Simulation summary

Within MACE-MPA-0 (machine-learned potential), Al$_2$Cr (I4$_1$/amd, no. 141) (remark: without LO-TO splitting) is found to have a top optical phonon of 316 cm⁻¹.